Simulation summary

At the r²SCAN level, a Si dangling bond (backed by two Ge and one Si) with added S near the interface of HfO2/SiO2 on Si0.75Ge0.25(001) strained to Si (0.6 Å deep in Si0.75Ge0.25 from interface 4, the bottom (001) face of Si0.75Ge0.25 in contact with SiO2) (remark: one site in one model; shallow levels aren't counted; a lower structure may be missing; the passivant also bonds to other atoms) shows a stable charge across the gap of Si0.75Ge0.25 of -1 e. According to TASK, an O vacancy near the interface of SiO2 on Si0.75Ge0.25(001) strained to Si (0.7 Å into the amorphous SiO2 from interface 2, at a site bonded to 2 Si) (remark: one site in one model; shallow levels aren't counted) has a stable charge across the gap of Si0.75Ge0.25 of 0.00 e.